* AlB2-type ZrB2 [P6/mmm]: PET-MAD-S 1.6 (machine-learned potential) formation energy -1.07 eV per atom [measured: formation enthalpy -322.6 kJ/mol (single crystal, 298.15 K, recommended value)]
* Ga₃AsSb₂ [Cmc2₁, no. 36]: MACE-MPA-0+D3(BJ) (machine-learned potential) formation energy -0.16 eV per atom
* HfZrTi2O8 [P1]: LAK (remark: doubtful: it includes the strain energy of another functional's geometry) formation energy -3.63 eV per atom
* Bi₄Se₅S [Pm, no. 6]: PBE+D3(BJ) formation energy -0.41 eV per atom
* NbMoS₄ [Cm, no. 8]: PBE+D3(BJ) formation energy -1.11 eV per atom
* In2GaSe2S [Cm], sheet, 1 layer: MACE-MPA-0+D3(BJ) (machine-learned potential) formation energy -0.49 eV per atom
* InGaAl₂O₆ [Cm, no. 8]: DFT-LDA formation energy -2.60 eV per atom
* Li₂Sb₂Se₃S [Pm, no. 6]: DFT (r2SCAN) formation energy -0.71 eV per atom
* Al₃P₂As [Imm2, no. 44]: PET-MAD-S 1.6 (machine-learned potential) formation energy -0.69 eV per atom
* beta-GaS [P6₃/mmc, no. 194], 2D form, layer number N = 1: PET-OMAD-S (machine-learned potential) (remark: doubtful: it includes the strain energy of another functional's geometry) formation energy -0.66 eV per atom
* MoSeTe [P63mc]: rVV10 formation energy -0.37 eV per atom
* GeSi₃C₃Sn [Cm, no. 8]: DFT-LDA (remark: doubtful: it includes the strain energy of another functional's geometry) formation energy 0.46 eV per atom